CuAgCdGeSe<sub>2</sub>Te<sub>2</sub> (No. 1) was studied in DFT-LDA (remark: doubtful: it includes the strain energy of another functional's geometry), where its energy relative to the composition-weighted average of Ag<sub>2</sub>CdGeSe<sub>2</sub>Te<sub>2</sub> and Cu<sub>2</sub>CdGeSe<sub>2</sub>Te<sub>2</sub> in their C2 forms equals -1.233 meV/atom.

CuAg<sub>3</sub>Cd<sub>2</sub>Ge<sub>2</sub>Se<sub>4</sub>Te<sub>4</sub> (No. 1) was studied in DFT-LDA (remark: doubtful: it includes the strain energy of another functional's geometry), where its energy relative to the composition-weighted average of Ag<sub>2</sub>CdGeSe<sub>2</sub>Te<sub>2</sub> and Cu<sub>2</sub>CdGeSe<sub>2</sub>Te<sub>2</sub> in their C2 forms equals 2.058 meV/atom.